alpha-Al<sub>2</sub>O<sub>3</sub> (No. 167), pair made of a substitutional Ca impurity at the Al site and an O vacancy, charge 0, spin 1/2, about C1 symmetry, nucleus: O with 4 Al at 1.91 to 1.97 Å, 4.22 Å from the atom with the most spin by hybrid DFT (HSE06) -> net p spin on the atom (in its PAW sphere) 0.018 electrons
monoclinic HfO<sub>2</sub> (No. 14), pair made of a substitutional Sr impurity at the Hf site and an O vacancy, charge +1, spin 1/2, on the O site with 3 Hf at a mean 2.08 Å, about C1 symmetry, nucleus: O with 3 Hf at 2.05 to 2.19 Å, 2.38 Å from the atom with the most spin by hybrid DFT (HSE06) (remark: this charge is never the stable one) -> net p spin on the atom (in its PAW sphere) 0.201 electrons